Q: What does HSE06 give for a phosphorus-on-cadmium substitution in zincblende CdTe (remark: spin-orbit coupling matters here, and is left out)?
A: The ε(+/0) − E_v is 1.16 eV and the donor ionization energy (+/0) is 0.42 eV.

Q: What does r2SCAN+rVV10 give for free-standing TiO₂(001) (α-PbO₂-type parent phase, Pbcn, No. 60, thickness of 2 cation layers) (indexed on a 4.5 × 5.5 × 4.9 Å cell, bare) (remark: not checked against measurements; the film left that phase as it relaxed, and what it became depends on the search)?
A: The mean interplanar spacing of cation planes 1 and 2 over both film surfaces, indexed from each surface inwards is 2.040 Å.

Task: estimate the ωB97X-D3(BJ) result for the protonolysis reaction TiCl₄(g) + PH₃(g) → Ti(PH₂)Cl₃(g) + HCl(g).
Answer: Ti–Cl bond distance (reacting bond, first reactant) 2.16 Å, Mayer bond order in reactant 1 of the Ti–Cl bond involved in the reaction 1.20, Hirshfeld stockholder charge of the first reactant's titanium atom 0.42 e, R_H–P (reacting bond in reactant 2) 1.42 Å and BO_Mayer(H–P) of the reacting bond in reactant 2 0.98

Q: What does r2SCAN+rVV10 give for an unsupported (0001) nanosheet of 2 cation layers taken from the wurtzite polymorph of AlN (P6_3mc) (2×2 cell, with 3 × (OH⁻ added on the positive face and H⁺ added on the negative face) per 33 Å² cell) (remark: not checked against measurements; it may have no barrier to the lower form; only metastable)?
A: The relative change in interlayer spacing from the bulk value for cation layers 1 and 2 (layer 1 at the positive face of the polarisation) is 0.4 %.

Q: What does r2SCAN on r2SCAN+rVV10 geometries give for the reaction W-O + HCl → W-Cl + H-O of one molecule with one W-O bond in glassy WO₃ (at one 1.76 Å bond picked for a low product, with the attacked W bonded to 5 O, and the leaving O to 2 W at an angle of 126° to the bond) (remark: the same calculation in r2SCAN+rVV10 missed its lab check on reaction energies; a learned potential made the glass; its cells are open ones, with large voids; the search is unsure in glasses with a metal; the molecule splits at another bond first)?
A: The product-state energy with the free molecule plus empty glass as the zero of energy (negative = more stable) is -1.05 eV.

Q: What does r2SCAN with HSE06 band edges give for a lead-on-tantalum substitution in ferroelectric LiTaO₃ (space group No. 161) (in the growth that favours it most, with chemical potentials relative to the elements of -1.54 eV for Pb and -8.51 eV for Ta) (remark: not checked against measurements)?
A: The ΔE_f(q = +3) with the Fermi energy at the VBM is -0.32 eV, the ΔE_f(q = +1) with the Fermi energy at the VBM is 1.98 eV, the ΔE_f(q = -1) with the Fermi energy at the VBM is 4.18 eV, the ΔE_f(q = -2) with the Fermi energy at the VBM is 8.21 eV, the ΔE_f(q = -3) with the Fermi energy at the VBM is 11.74 eV and the formation energy ΔE_f with the Fermi level at the center of the bandgap is 1.46 eV.

Q: What does optB88-vdW//rev-vdW-DF2 give for the reaction HCHO* → HCO* + H* on Mo(110) precovered with 6.2 Br per nm² (1.12 nm² cell) (remark: the same calculation in rev-vdW-DF2 missed its lab check on clean surfaces' barriers; any barrier to entering the layer is left out)?
A: The E_TS − E(gas-phase reactant) is -1.34 eV.

Task: estimate the PBEsol ΔSCF on r2SCAN geometries result for the silicon-silicon pair (Si_B–Si_B) in c-BAs (charge 0, atom: Si with 4 As at 2.28 to 2.49 Å and 1 Si at 2.53 Å, part of the defect) (remark: such values missed their lab check; one k-point can split like atoms by about 0.3 eV; the frozen core may make Si's shifts 10 to 20% too large).
Answer: Si 2p BE shift referenced to the silicon-on-boron defect with charge +1 -1.01 eV

Task: estimate the RPBE ΔSCF on r2SCAN+rVV10 geometries result for a Cl atom (bonded to W, and to Ru of the surface; one of 2 alike) of intact adsorbed WCl5 on Ru(0001), with a quarter layer of O in hcp hollows (2×2) (coverage 0.99 per nm²) (remark: its lab check passed, but had no case like this).
Answer: Cl 2p3/2 binding energy (referenced to the Fermi level, calibrated to one measured line) 198.58 eV

Task: estimate the r2SCAN+rVV10 result for Si(OEt)4 adsorbed on GaN(0001), with OH on three in four of the top Ga atoms and H2O on the rest (coverage 0.95 per nm², intact) (remark: not checked against measurements; the slab has an unscreened polarization field; the surface is metastable, as it has a lower form).
Answer: ΔE_ads (negative means binding) -1.08 eV

Q: What does transition-state theory on rev-vdW-DF2//r2SCAN+rVV10 give for the reaction SiH2Cl* + H* → SiH2* + HCl(g) (elimination from an adsorbed fragment; the group's Cl leaves with the other site's H, and its Si atom bonds to that site) at an atom of a step's edge and a top atom bonded to it (Si-SiH2Cl and C-H) on stepped 4H-SiC(000-1) surface with bilayer steps, H-terminated except at the reaction site (2.62 nm² cell) (remark: not checked against measurements; the products lie above the transition state)?
A: The log10(k/s⁻¹) at 1100 °C is 3.0, the log10(k/s⁻¹) at 1350 °C is 4.5 and the log10(k/s⁻¹) at 1600 °C is 5.6.

Task: estimate the r²SCAN result for the recoil ejection of HCl from the surface of monoclinic HfO₂(-111), initially bare, with 10.7 HCl per nm² added (kick along the outward normal to the group HCl as a whole, which has no covalent bonds to the surface and whose Cl lies 2.95 Å below the highest atom, 1.31 nm² cell at 0 K) (remark: not checked against measurements).
Answer: ΔE for removal of neutral HCl to infinity (all atoms frozen) 0.40 eV

Task: estimate the r2SCAN on r2SCAN+rVV10 geometries result for the reaction Ge-S + H2S → Ge-SH + H-S of one molecule with one Ge-S bond in glassy GeS₂ (at one 2.21 Å bond picked as typical, with the attacked Ge bonded to 4 S, and the leaving S to 2 Ge at an angle of 98° to the bond) (remark: the same calculation in r2SCAN+rVV10 missed its lab check on reaction energies; a learned potential made the glass).
Answer: product-state energy with the free molecule plus empty glass as the zero of energy (negative = more stable) 0.97 eV

Q: What does r2SCAN+rVV10 give for the band of the O-H stretch of OH bonded to Hf and Si (one mode per cell) at the reacting site after the step O-HfCl3* + MeNH2 → O-HfCl2(NHMe)* + HCl (earlier: HfCl4 binds at O-H and loses Cl as HCl) on α-cristobalite SiO₂(101) surface with 4.9 single silanol groups per nm² (1.6 nm² cell) (remark: such values missed their lab check in r2SCAN+rVV10; the product may have lower forms)?
A: The harmonic frequency ω is 3669 cm⁻¹, the anharmonic frequency (Morse estimate) is 3476 cm⁻¹ and the harmonic frequency with H replaced by D is 2671 cm⁻¹.

Q: What does r2SCAN+rVV10 give for the reaction Nb-O + NH3 → Nb-NH2 + H-O of one molecule with one Nb-O bond in glassy Nb₂O₅ (at one 2.01 Å bond picked as typical, with the attacked Nb bonded to 5 O, and the leaving O to 3 Nb at angles of 105° and 124° to the bond) (remark: a learned potential made the glass; other bonds change too)?
A: The ZPVE contribution to the reactant-complex energy (w.r.t. the infinitely separated molecule and glass) is 0.17 eV and the change in zero-point energy on reaction (from the free molecule and the empty glass) is 0.14 eV.

Task: estimate the HSE06 ΔSCF result for a Si atom (bonded to 4 O at 1.59 to 1.63 Å; bonded to the added O; 4.3 Å into the amorphous SiO2 from the interface) at a Si dangling bond (backed by three O) with added OH (charge 0; 4.5 Å into the amorphous SiO2 from the interface) in a stack of SiO2 on Si(110) (remark: atoms' shifts narrowly missed their lab check; one small model of the interface; the frozen core made Si's shifts 12% too large in test molecules; includes this model's interface dipole).
Answer: Si 2p core-level binding-energy shift ΔE_B from the average peak position inside the pristine silicon 3.36 eV

Task: estimate the r²SCAN result for an O atom (bonded to 2 In and 1 Ga; 3.35 Å from the defect) at an O vacancy (charge +2; the missing O was bonded to 2 In and 1 Ga; nearest metals Ga at 2.3 Å, In at 2.5 Å, In at 2.6 Å, Zn at 2.9 Å and In at 3.1 Å) in amorphous In-Ga-Zn-O (In:Ga:Zn = 3:2:1) (remark: such values missed their lab check; a learned potential made the glass).
Answer: ¹⁷O quadrupole coupling C_Q (eQV_zz/h) 5.69 MHz and electric field gradient asymmetry parameter 0.69

Task: estimate the r2SCAN+rVV10 result for Ruddlesden-Popper Ba4Ti3O10 ((001) film at 0% biaxial strain, space group Fmm2) (remark: not checked against measurements).
Answer: CN_eff(Ti) 5.5, largest titanium shift from the ideal position 0.15 Å and largest oxygen shift from the ideal position 0.11 Å

Q: What does PBEsol on rescaled r2SCAN geometries give for He at a vacancy trap on the Ni sublattice of Ni₂Si (space group No. 62) (the lowest of the inequivalent Ni sites, He next to 5 Si and 8 Ni) (remark: not checked against measurements; includes the vacancy's move to another kind of site)?
A: The vacancy trapping energy of interstitial helium neglecting zero-point energy (positive when trapping is favorable) is 2.93 eV and the E_b(He–vacancy) for interstitial He (positive = bound, incl. r²SCAN ZPE) is 2.95 eV.

Task: estimate the CCSD(T)//ωB97X-D3(BJ) result for the reaction SiCl₃(OAc)(g) + e⁻ → SiCl₂(OAc)(g) + Cl⁻(g) (remark: not checked against measurements).
Answer: thermodynamic threshold (T = 0 K) 1.26 eV

Q: What does LAK on r2SCAN geometries give for an O atom (bonded to 3 In; 3.74 Å from the defect) at interstitial H (charge +1; as a hydroxyl; nearest metals Zn at 2.4 Å, In at 2.6 Å, In at 2.7 Å, In at 2.7 Å and Zn at 3.0 Å) in amorphous In-Zn mixed oxide with a molar In-to-Zn ratio of 2:1 (remark: such values missed their lab check; a learned potential made the glass; includes a lasting rearrangement of the glass)?
A: The ¹⁷O quadrupole coupling C_Q (eQV_zz/h) is 4.51 MHz.

Task: estimate the r2SCAN on r2SCAN+rVV10 geometries result for a t-ZrO₂ (101) slab in vacuum (P42/nmc, 6 cation layers) (indexed on a 3.6 × 3.6 × 5.2 Å cell, bare, doped with 1 Zn for Zr and 1 O vacancy per 45 Å² cell, dopants in the second cation layer) (remark: not checked against measurements).
Answer: solution energy, taking up wurtzite ZnO and giving off monoclinic ZrO₂ 0.566 eV per Zn and change in the vacuum level difference across the slab relative to the undoped slab (surface closer to the dopants minus surface farther away) -0.86 eV

Q: What does PBEsol give for the band of the symmetric C-H stretch of CH3 bonded to Si (mixed with the symmetric C-H stretch of CH3 bonded to Ga; one mode per cell) at the reacting site after the step Ga(CH3)3(g) → Ga(CH3)2* + CH3* (at two bonded surface atoms (bare Si and bare Si)) on otherwise H-covered Si(110) (1.3 nm² cell) (remark: not checked against measurements; the product may have lower forms; rough, from few k-points)?
A: The infrared intensity per cell, sum of the two in-plane polarizations is 4.7 km/mol.

Q: What does HISS give for an O monovacancy near the interface of Al₂O₃-capped, In-terminated InP(001) (0.1 Å into the amorphous Al2O3 from interface 1, the upper cation-terminated (001) face of InP against Al2O3) (remark: one site in one model; a metastable level in HSE06; includes a wider rearrangement of the stack; a lower structure may be missing; the same calculation in HSE06 missed its lab check)?
A: The (+2/+1) charge transition level above the VBM of InP is 0.77 eV.

Q: What does HSE06 at r2SCAN's lattice give for N on O's site next to Si on Y's site in cubic Y2O3 (space group Ia-3) (charge +2, C1 symmetry, local vibrational mode: the 3rd highest of 5, mainly a stretch of O-Si) (remark: its lab check passed, but had no case like this)?
A: The harmonic frequency ω is 798 cm⁻¹.

Task: estimate the r²SCAN result for interstitial fluorine diffusion in HfB₂ (space group No. 191) (at the highest saddle for diffusion within the (001) plane, F next to 2 Hf and 4 B).
Answer: partial charge on fluorine from Bader analysis -0.83 e and V_Bader(F) 7.3 Å³

Task: estimate the optB88-vdW//rev-vdW-DF2 result for the reaction Ni(acac)2* → Ni(CH3C(O)CHC(CH2)O)(acac)* + H* on Ni/Si-terminated NiSi(111) precovered with 2.6 N(CH3)2 per nm² (1.54 nm² cell, acac: acetylacetonate) (remark: the same calculation in rev-vdW-DF2 missed its lab check on clean surfaces' barriers; a lower path, on which other bonds change too, may exist; only an estimate, as no saddle converged; it binds differently on the clean surface).
Answer: transition-state energy relative to that on the clean surface, both referenced to the gas phase 2.39 eV

Task: estimate the r2SCAN molecular dynamics result for one impact of a neutral 25 eV Ar atom on (100) face of TiN with no adsorbed species (incident along the normal, on a line that passes 1.08 Å from N at the top and 1.12 Å from Ti 0.2 Å below the top, slab at 0 K, depths below the host's highest atom, negative above it) (remark: one trajectory, not a mean).
Answer: instantaneous projectile kinetic energy (t = 38.5 fs) 1.77 eV, instantaneous projectile kinetic energy (t = 65.5 fs) 1.43 eV, instantaneous projectile kinetic energy (t = 88 fs) 2.22 eV, instantaneous projectile kinetic energy (t = 107.6 fs) 2.62 eV, instantaneous projectile kinetic energy (t = 140.7 fs) 3.04 eV and instantaneous projectile kinetic energy (t = 158.7 fs) 3.09 eV

Q: What does r²SCAN give for an In atom (bonded to 5 O; 2.78 Å from the defect) at interstitial H (charge +1; as a hydroxyl; nearest metals Zn at 2.5 Å, Zn at 2.5 Å, In at 2.6 Å, In at 2.7 Å and In at 2.8 Å) in amorphous In-Ga-Zn oxide (In:Ga:Zn = 1:3:2) (remark: not checked against measurements; a learned potential made the glass; without the cell's charged background, about 0.2 eV higher per unit of positive charge; with the core hole its sign may differ)?
A: The In 1s XPS binding energy shift (initial-state approximation) referenced to the mean of all In sites in the defect-free film is -0.03 eV and the initial-state indium 1s core-electron binding energy minus that of the same atom without the defect is 0.06 eV.

Task: estimate the ωB97M-V//r2SCAN+rVV10 result for the ligand transfer Cl* + Ga(CH3)3 → CH3* + GaCl(CH3)2, which hands CH3 to a top Cu atom (originally bonded to 3 Cl) on CuCl(110) (1.60 nm² cell) (remark: not checked against measurements; other bonds change too; the product has a lower form; the whole slab distorted, so it may not be the real surface).
Answer: reaction energy from the separated reactants to the separated products 1.32 eV and desorption energy of the product molecule 1.36 eV

Q: What does PBEsol give for Pt diffusion along the Σ5 (310)[001] symmetric tilt grain boundary in fcc Rh (remark: the same calculation in r2SCAN missed its lab check)?
A: The diffusion barrier of the Pt_RhV_Rh pair along [001] is 1.14 eV, the diffusion barrier of the Pt_RhV_Rh pair along [1-30] is 1.16 eV and the migration activation energy E_m of interstitial(cy) Pt parallel to [1-30] is 0.62 eV.

Task: estimate the LAK on r2SCAN geometries result for a Zn atom (bonded to 4 O; 3.71 Å from the defect) at an O vacancy with one H 3.4 Å away (charge -1; as H on metal; the missing O was bonded to 3 In and 1 Zn; the metals nearest to the vacant site are In at 1.7 Å, In at 2.0 Å, In at 2.4 Å, In at 2.5 Å and Zn at 3.7 Å) in amorphous In-Zn mixed oxide with a molar In-to-Zn ratio of 5:1 (remark: such values missed their lab check; a learned potential made the glass; the structure isn't a minimum in HSE06; it may ionize in a larger cell; metals trap two of the electrons, and in HSE06 such forms are almost never as stable as charge +1).
Answer: QCC C_Q for Zn-67 17.6 MHz